[DFT-LDA] HfZrTi2O8 (Cmm2, no. 35) (remark: doubtful): electron effective mass = 3.39 m_e
[GGA-PBE] wurtzite GaP: electron effective mass = 0.18 m_e [experiment: GaP (F-43m): electron mass = 0.25 m_e (n-type, cyclotron mass, B along [100], pulsed-field cyclotron resonance)]
[SCAN] pseudobrookite MgTi2O5, (100)-plane biaxial strain: +2% (remark: doubtful): electron effective mass = 2.00 m_e
[r²SCAN] GeSi3O8 (C2/m, no. 12): electron effective mass = 0.48 m_e
[optB86b-vdW] Ge3C5 (P-43m, no. 215): electron effective mass = 0.35 m_e
[GGA-PBEsol] CsLuC2O6 (C2/c, no. 15): electron effective mass = 1.05 m_e
[r²SCAN] Y2Sc2InN5 (R3m, no. 160): electron effective mass = 0.38 m_e
[SCAN] ScAl5N6 (P3m1, no. 156): electron effective mass = 0.97 m_e
[PBE+D4] In4TeSe2S (P3m1) (remark: doubtful: the gap is so narrow that the bands may be inverted): electron effective mass = 0.05 m_e
[LDA (VWN)] Ga4Te3S (P3m1, no. 156) (remark: doubtful): electron effective mass = 0.28 m_e
[GGA-PBE] CaPb2TeO6 (Fm-3m, no. 225): electron effective mass = 0.35 m_e
[GGA-PBE] Cs2S3 (Cmc21): electron effective mass = 0.66 m_e